Calculations on HfSnSSe₃ in Pm with r2SCAN+D3(BJ) yield a mean distance between the hafnium site and the 6 closest atoms of 2.640 angstrom.
Calculations on Sn₃HfS₅Se₃ in Pm with PBE+D3(BJ) yield a mean distance between the hafnium site and the 6 closest atoms of 2.583 angstrom.
Calculations on Nb₂HfN₃ in C2/m with DFT-r2SCAN yield a mean distance between the hafnium site and the 6 closest atoms of 2.200 angstrom.
With DFT-PBEsol, we obtain for Ta4HfC5 in C2/m a mean distance between the hafnium site and the 6 closest atoms of 2.268 angstrom.
With DFT-PBE, we obtain for MoHfN₂ in P3̄m1 (remark: doubtful) a mean distance between the hafnium site and the 6 closest atoms of 2.272 angstrom.
With DFT-PBE, we obtain for Hf₃SiO₈ in C2/m a mean distance between the hafnium site and the 6 closest atoms of 2.088 angstrom.
With DFT-PBEsol, we obtain for ordered HfS₁.₂₅Te₀.₂₅Se₀.₅ in Cm a mean distance between the hafnium site and the 6 closest atoms of 2.609 angstrom.